Calculations on an F atom (bonded to Mo; F-Mo 1.82 Å; one of 2 alike) of intact adsorbed MoF6 on bare monoclinic HfO2(-111) (coverage 0.76 per nm²) with HSE06 ΔSCF on r²SCAN+rVV10 geometries (remark: not checked against measurements; at best metastable, as a reacted form is lower; less sure, as electrons probably drifted into a level that the hole pulls down) yield an EB(F 1s) − EB(F 1s, F bonded to Mo in MoF6 gas) of -2.14 eV. Calculations on aluminum on the gallium sublattice at a threading mixed dislocation with b = 1/3⟨11-23⟩ in GaN (space group P6_3mc, hexagonal) (1/3⟨11-23⟩ dislocation on (1-100), line parallel to [0001], energetically preferred core among those found, defect–defect distance along the line 10.4 Å) with HSE06 on r²SCAN geometries (remark: not checked against measurements) yield an equilibrium charge state q at the dislocation core for EF = E_VBM + Eg/2 of 0.00 e and a most stable charge state in the bulk with the Fermi level at mid-gap of 0.00 e. With r²SCAN-D4//PBE0-D3(BJ), we obtain for the gas-phase reaction BH3(SMe2) → BH3 + Me2S (remark: this method missed its lab check) a BDE at 298 K of 124.8 kJ/mol. With HSE06, we obtain for Ru on Nb's site in B-Nb2O5 (space group C2/c) (with the pure elements as reservoirs) (remark: a hybrid suits this metal reservoir poorly; not checked against measurements) a formation energy for EF in the middle of the band gap of 7.10 eV, a stable charge state q at midgap EF of 0.00 e, an E_f(q = +3, EF = E_VBM) of 4.32 eV, an E_f(q = +2, EF = E_VBM) of 4.97 eV, an E_f(q = +1, EF = E_VBM) of 5.82 eV and an E_f(q = 0, EF = E_VBM) of 7.10 eV. With PBE0-D3(BJ)//ωB97X-D3(BJ), we obtain for the polar dissociation of an isolated WCl5(AsH3) molecule to WCl5⁻ and AsH3⁺ by electron impact (remark: not checked against measurements) an Eth (thermochemical, 0 K) of 6.96 eV. With r²SCAN with HSE06 band edges, we obtain for Pb replacing Zn in wurtzite ZnO (space group P6_3mc, hexagonal) (remark: a further charge may be stable) a most positive stable charge state of 2 e and a lowest stable net charge of 0.00 e. Calculations on the etch step (*O)3SiF + CH2F2(g) → (*O)2SiF2 + *OCH2F (CH2F2 breaking the Si-O back bond) on α-cristobalite SiO2(101) with 4.9 single silanols per nm² (1.63 nm² cell) with r²SCAN+rVV10 yield a ZPE correction to the activation energy from the adsorbed state of -0.06 eV, a ZPE correction to the transition-state energy (vs. separated reactants) of -0.03 eV, a zero-point correction to the adsorption energy before reaction of 0.03 eV and a ZPE(product) − ZPE(separated reactants) of 0.06 eV. Calculations on Y_Ga at the 180° (10-10) domain wall in wurtzite GaN (inversion domain boundary of zigzag IDB* type, charge state 0, wall area per defect 99 Å², wall advancing as a flat plane) with r²SCAN+rVV10 (remark: not checked against measurements) yield a domain-wall step barrier through the defect, easier direction of 3.353 eV, a migration barrier for the domain-wall step through the defect, harder direction of 3.587 eV, an overall barrier to wall passage through the defect, lower-barrier direction of 3.594 eV, an overall activation energy for the domain wall to cross the defect, harder direction of 3.615 eV and a total barrier to moving the same area of domain wall with no defect present of 3.439 eV. Calculations on W(110) slab with a SiH3 adsorbate layer (surface cell area 1.14 nm²) with RPBE//rev-vdW-DF2 (remark: at best metastable in rev-vdW-DF2) yield an average formation energy per adsorbate at a coverage of 5.3 nm⁻², relative to gas-phase SiH4 and H2 of -1.77 eV, an average formation energy per adsorbate at a coverage of 6.1 nm⁻², relative to gas-phase SiH4 and H2 of -1.54 eV and an average formation energy per adsorbate at a coverage of 7.0 nm⁻², relative to gas-phase SiH4 and H2 of -1.15 eV. With PBE0-D3(BJ)//ωB97X-D3(BJ), we obtain for the gas-phase dissociative ionization e⁻ + PH2(OEt) → PH2 + OEt⁺ (rearranged) + 2 e⁻ (remark: not checked against measurements) an Eth (thermochemical, 0 K) of 9.56 eV. Calculations on Ru(cyclo[CH2CHCHCHCHCH])(CO)3 adsorbed on Ru(0001) precovered with 10.1 O per nm² (surface cell area 1.59 nm²) with r²SCAN+rVV10//rev-vdW-DF2 (remark: the same calculation in rev-vdW-DF2 missed its lab check on clean surfaces; an adsorbed state may be short-lived) yield a change in E_ads with respect to the pristine surface (positive = less strongly bound) of 2.77 eV. Calculations on the reactant complex of the gas-phase protolysis TaF5 + HCOOH → Ta(HCOO)F4 + HF (singlet) with ωB97X-D3(BJ) yield a scissile Ta–F bond distance of 1.95 Å, a bond order (Mayer) of the Ta–F bond broken on going from reactants to products of 0.78, a scissile H–O bond distance of 1.00 Å, a bond order (Mayer) of the H–O bond broken on going from reactants to products of 0.88, a Ta–O separation for the bond created by the reaction of 2.20 Å and a Mayer bond order of the Ta–O bond formed in the reaction of 0.41. Calculations on BHOC(CH3)(CHC(CH3)(O))* → BOC(CH3)(CHC(CH3)(O))* + H* on Mo(321) with rev-vdW-DF2 yield a TS B···H distance (bond cleavage) of 1.79 Å, a rigid-slab imaginary frequency at the first-order saddle point, given as a positive number of 594 1/cm, a transition-state net Bader charge of the adsorbate of -1.77 e and a zero-point energy correction to the forward activation energy of -0.10 eV. With r²SCAN+rVV10, we obtain for the reaction Si-H* + MoOCl4 → Si-MoOCl3* + HCl (ligand exchange on a hydrogen-ended surface) on 2×1-reconstructed Si(100) with each dimer atom terminated by one H (1.18 nm² surface cell) a d(H–Cl) at the TS (bond formed) of 1.52 Å, a d(Mo–Si) at the TS (bond formed) of 2.79 Å, a R(Si-H) in the transition-state geometry, bond broken of 1.84 Å, a R(Mo-Cl) in the transition-state geometry, bond broken of 2.65 Å and a lower bound on ν‡ (imaginary mode, absolute value) of 281 1/cm. With r²SCAN with semicore states, we obtain for a Zn atom (bonded to 4 O at 1.92 to 2.04 Å) in amorphous InGaZnO4 of low density (5.53 g/cm³) (defect-free, quenched sample 2) (remark: such values missed their lab check; a learned potential made the glass) a ⁶⁷Zn C_Q of 17.6 MHz. Calculations on the gas-phase abstraction Ti(N(CH3)2)4 + CH3 → Ti(CH3NCH2)(N(CH3)2)3 + CH4 with transition-state theory with Eckart tunneling on ωB97M-V//ωB97X-D3(BJ) (remark: not checked against measurements) yield a log10 of the fraction of collisions leading to reaction at 100 °C (high-pressure limit) of -7.7, a log10 of the fraction of collisions leading to reaction at 200 °C (high-pressure limit) of -6.9, a log10 of the fraction of collisions leading to reaction at 300 °C (high-pressure limit) of -6.4 and a log10 of the fraction of collisions leading to reaction at 400 °C (high-pressure limit) of -5.9. With LDA on r²SCAN geometries, we obtain for the (0001) intrinsic stacking fault with ...ABABCACA... stacking in Os (space group P6_3/mmc, hexagonal) (εxx = εyy = −2%, with x and y in the plane) (remark: not checked against measurements) a planar fault energy of 685 mJ/m². Calculations on a surface Al atom (bonded to 5 O and F; 3.2 Å below the surface's top heavy atom; one of 14 alike) of fluorinated α-Al2O3(0001), with 5.1 terminal F and 5.1 bridging F per nm² with r²SCAN on r²SCAN+rVV10 geometries yield a net Bader charge of the aluminum atom in the ground state of 2.51 e, a final-state partial charge on Al from Bader analysis, including the charge of the core hole of 3.00 e and a max–min spread in initial-state Al 2p3/2 chemical shifts among like atoms of 0.33 eV. Calculations on an O atom (bonded to 1 In, 1 Ga and 1 Zn at 1.85 to 2.13 Å) in a-InGaZnO (In:Ga:Zn = 5:1:3) (quenched sample no. 1, free of defects) with r2SCAN (remark: such values missed their lab check; a learned potential made the glass) yield a C_Q(¹⁷O) of 4.41 MHz and an EFG asymmetry parameter η of 0.42. Calculations on the H-transfer step from adsorbed SiH2F to the Rh(211) surface, SiH2F* → SiHF* + H* with rev-vdW-DF2 (remark: not checked against measurements; a bond is so stretched that an adsorbate may be little more than its pieces) yield an energy of reaction with all species adsorbed separately of -0.77 eV. With ωB97M-V/SMD//B3LYP-D4 with no outer waters, we obtain for the aqueous conversion of [Co(C3H3O4)(H2O)5]⁺ (octahedral, quartet, ligand bound by 1 carboxyl O, protonated at carboxyl O) to [Co(C3H3O4)(H2O)4]⁺ (octahedral, quartet, ligand bound by 2 carboxyl O, protonated at carboxyl O) (balanced by liquid water; ligand, in any protonation state: malonate) (remark: not checked against measurements) a Gibbs energy change under standard-state conditions at 25 °C of 2.7 kJ/mol. Calculations on anatase TiO2 with 1 Ta for Ti and 1 N for O in 8 formula units (lowest arrangement found, stress-free, space group Cm, the ideal anatase cell's axes a ≤ b, single domain at 0 K and fixed strain) with PBEsol (remark: the same calculation in r2SCAN+rVV10 missed its lab check) yield a directionally averaged static relative permittivity εr of 55.2, a static dielectric constant along a of 62.1, a b-axis static k value of 75.2 and a static k value in the c direction of 28.1. Calculations on SiCl3I* ⟶ SiCl2I* + Cl* at the Si-terminated (011) facet of RhSi (MnP structure type, lattice constants b < a < c) with rev-vdW-DF2 (remark: further bonds break past the saddle) yield a TS Si···Cl distance (bond cleavage) of 2.30 Å, a rigid-slab imaginary frequency at the first-order saddle point, given as a positive number of 37 1/cm, a transition-state net Bader charge of the adsorbate of -0.46 e and a zero-point energy correction to the forward activation energy of -0.04 eV. Calculations on the reaction N-H* + HfCp2Cl2 → N-Hf(C5H5)2Cl* + HCl (HfCp2Cl2 = dichlorobis(cyclopentadienyl)hafnium) on non-crystalline Si3N4 with 4.3 surface NH2 and 4.3 surface NH per square nanometer (in-plane cell area 1.16 nm², pressure of the gas 10 Pa) with transition-state theory on r²SCAN+rVV10 (remark: this method missed its lab check on sticking probabilities; its edge-sharing tetrahedra may be unusually reactive; one patch of a glass that a learned potential made; the slab has a lower form) yield a log10 of the reactive sticking probability at 250 °C of -7.2. With r²SCAN+rVV10, we obtain for the reaction F(g) → F(surface) on initially bare Ir(111), after adsorbing 7.9 F per nm² (0.76 nm² cell) (remark: this method missed its lab check) a mean ΔE_rxn from zero up to this coverage of -3.49 eV. Calculations on w-Al0.75Sc0.25N:La with La at 12.5% of cation sites (fully relaxed, single Al30Sc12La6N48 SQS) with LDA (remark: the same calculation in r2SCAN+rVV10 missed its lab check) yield an in-plane optical dielectric constant (perpendicular to c) of 5.98 and an ion-clamped dielectric constant parallel to c of 6.16. With r2SCAN, we obtain for Mn-doped polar orthorhombic ZrO2 (Pca2₁) with Mn on 3.12% of cation sites and charge-compensating vacancies on 1.56% of O sites (stress-free, one Zr31MnO63 SQS, monodomain, 1 = long axis, 3 = polarization direction with fluorite as the nonpolar reference) (remark: not checked against measurements) a stiffness matrix element C11 of 339 GPa, a stiffness matrix element C22 of 371 GPa, a stiffness matrix element C33 of 373 GPa, a stiffness matrix element C23 of 124 GPa, a stiffness matrix element C13 of 102 GPa and a stiffness matrix element C12 of 130 GPa. Calculations on gaseous InH2(NH2)⁺ (doublet, cation of: amidodihydridoindium) with ωB97X-D3(BJ) yield a central atom–ligand distance d(In–H) of 1.668 Å, an In–N interatomic distance of 2.335 Å, an angle H-In-H of 159 deg and a ∠H–In–N of 100 deg. With ωB97M-V//ωB97X-D3(BJ), we obtain for the unimolecular gas-phase decomposition of W(PF3)2 to W(PF3) + PF3 (remark: not checked against measurements; a ground state's spin is unsure) a bond cleavage energy at 0 K of 1.66 eV. Calculations on an O atom (bonded to 1 Si at 1.65 Å and 2 Hf at 2.11 to 2.37 Å; 1.6 Å from the defect's centre; 0.1 Å into the amorphous SiO2 from the interface) at an O vacancy with added 2 H (charge +2; 0.1 Å into the monoclinic HfO2 from the interface) in a stack of (001)-oriented monoclinic HfO2 on amorphous SiO2 with PBEsol ΔSCF on HSE06 geometries (remark: atoms' shifts narrowly missed their lab check; one small model of the interface) yield an O 1s chemical shift relative to the same atom in the absence of the defect of 0.89 eV, an initial-state part of the defect-induced O 1s BE shift (same atom, with vs. without the defect) of 0.96 eV and a final-state term of ΔEB(O 1s) relative to the same atom in the defect-free model of -0.07 eV. With PBEsol, we obtain for random substitution of nitrogen by carbon in ZrN (space group Fm-3m, cubic) (12% of N sites, equivalent to 5.8 per 100 total lattice sites) a minimum C–C nearest-neighbor distance of 3.23 Å, a minimum C–N nearest-neighbor distance of 3.19 Å, a minimum C–Zr nearest-neighbor distance of 2.26 Å, a minimum N–N nearest-neighbor distance of 3.19 Å, a minimum N–Zr nearest-neighbor distance of 2.26 Å and a minimum Zr–Zr nearest-neighbor distance of 3.19 Å. Calculations on the addition reaction RuO4 + NH3 → RuO2(NH2O)(OH) in the gas phase with ωB97X-D3(BJ) yield a d(H–N) of the broken bond in the product of 3.66 Å, a H–N Mayer bond order in the product (broken bond) of 0.00, a newly formed H–O bond distance in the product of 0.97 Å, a Mayer bond order of the new H-O bond in the product of 0.95, a newly formed N–O bond distance in the product of 1.41 Å and a Mayer bond order of the new N-O bond in the product of 0.97.